Calculated properties

excess Ru atom in non-crystalline ZrSiO4, charge state q = 0, lowest-energy site per supercell, averaged over supercells
functional: r2SCAN meta-GGA
remark: a learned potential made the glass
net atomic charge of Ru from Bader analysis: 0.40 e
net spin moment: 0.0 μB

Ru(0001) with a quarter monolayer of atomic oxygen adsorbed at hcp hollows in a (2×2) arrangement, surface Ru atom (bonded to 9 Ru, and to C of the adsorbate; 1.2 Å below the adsorbate-free surface's top heavy atom) beside intact adsorbed CF3, adsorbate coverage of 0.99 per nm²
functional: r2SCAN on r2SCAN+rVV10 geometries
ground-state q_Bader(Ru): 0.11 e
net Bader charge of the core-ionized ruthenium atom, core-hole charge included: -0.22 e

tetragonal TiAl3 [I4/mmm, No. 139], vacancy-mediated migration of ruthenium, starting from Ru_Al + V_Al, lowest-energy pair with Ru moved to the Ti site
functional: r2SCAN meta-GGA
Bader charge of Ru in the lowest-energy configuration: -2.68 e
magnetic moment of the ruthenium atom in the minimum-energy configuration: 0 μB
relaxation volume in the lowest-energy state: -7.6 Å³
minimum Ru-Al distance in the ground state: 2.54 angstrom
minimum Ru-Ti distance in the ground state: 2.71 angstrom

TiN [Fm-3m], cleavage through a sheet of Ru on Ti sites in the (100) plane, 2.79 Ru per nm² or 1 per 4 primitive cells of the plane, neutral cell, cut between atomic planes 2.12 Å apart, with Ti and N outermost on both sides, with Ru on the relaxed surface after cleaving
functional: r2SCAN meta-GGA
q_Bader(Ru): 0.78 e
closest Ru-N contact: 2.167 angstrom
z(Ru) − z(topmost host atom): -0.13 angstrom
Ru magnetic moment: 0.72 μB